H–Si(100)(2×1) with one Si–H bond per dimer atom, band of the bend of SiH bonded to three Si (6 modes per cell) at the reacting site after the step Si-H* + SiCl4 → Si-SiCl3* + HCl, slab model with a cell area of 1.2 nm² / rev-vdW-DF2 (remark: not checked against measurements; the product may have lower forms) / per-cell infrared absorption intensity for light polarized normal to the surface 0.4 km/mol
(101) surface of α-cristobalite SiO<sub>2</sub> with 4.9 Q³ silanols/nm², band of the Si-H stretch of SiH2 bonded to two O (2 modes per cell) at the reacting site after the step O-SiH2I* + H2O → O-SiH2(OH)* + HI (earlier: SiH2I2 binds at O-H and loses I as HI), slab model with a cell area of 1.6 nm² / GGA-PBEsol (remark: not checked against measurements; the product may have lower forms) / per-cell infrared absorption intensity for light polarized normal to the surface 48 km/mol